At the r2SCAN on HSE06 geometries level, Hf on Y's site in cubic Y2O3 (Ia-3) (charge 0, spin 1/2, on the Y site with 6 O at a mean 2.28 Å, about C1 symmetry, nucleus: Y with 6 O at 2.27 to 2.36 Å, 3.82 Å from the atom with the most spin) (remark: hardly checked against measurements for such a metal; the orbital term is left out, and may be large; the isotropic part lacks core polarization) shows an isotropic HFCC of ⁸⁹Y of -27.0 MHz and an anisotropic ⁸⁹Y hyperfine parameter b (A∥ = a + 2b) of -1.31 MHz.